Simulation summary

compound	symmetry	functional	computed band-gap energy [eV]	experiment
barium calcium carbonate	P2$_{1}$/m	GW (G0W0@r²SCAN)	8.29	-
CaCrO(PO4)	C2/c	HSE	3.83	-
Fr5Ce2F12	C2/m	r²SCAN+U	0.00	-
BaAl$_{2}$Se$_{2}$S$_{2}$	Cccm	HSE	4.33	-
Ti$_{3}$NbO$_{8}$	P2/m	HSE	0.00	-
Tl$_{3}$Mn$_{2}$CrSe$_{6}$	C2/m	HSE	0.00	-
PbZr$_{3}$O$_{8}$	I$\bar{4}$2m	HSE	3.59	-
InP3O9	Cc	GW (G0W0@r²SCAN)	8.28	InP3O9 (phase not stated): band gap = 5.6 eV
Rb2Rh2USe6	C2/m	HSE	1.66	-
CsLiThTe$_{3}$	Cmcm	r²SCAN+rVV10	2.06	-
Pd$_{8}$InSi$_{2}$	C2/m	r²SCAN	0.00	-
double perovskite Ba$_{2}$ScNbO$_{6}$	-	HSE	4.23	-